A P atom (bonded to 3 H, and to Hf of the surface) of intact adsorbed PH3 on clean monoclinic HfO₂(1̄11) surface (coverage = 0.76/nm2) was studied in r²SCAN+rVV10, where its bond distance R(P–H) equals 1.41 Å, its P–Hf(surf) bond length equals 2.83 Å and its height relative to the topmost heavy atom of the surface before adsorption equals 1.7 Å.
Within r²SCAN+rVV10, a P atom (in HP; bonded to H, and to 4 W of the surface) of reacted PH3 (split into HP (on W) and 2 × H (on W)) on bare W(110) (coverage 0.88 per nm²) (remark: other products may be lower) is found to have a bond distance R(P–H) of 1.42 Å, a closest P–W contact distance to the surface of 2.38 Å, a distance from P to the farthest surface W atom bonded to it of 2.74 Å and a height relative to the topmost heavy atom of the surface before adsorption of 1.7 Å.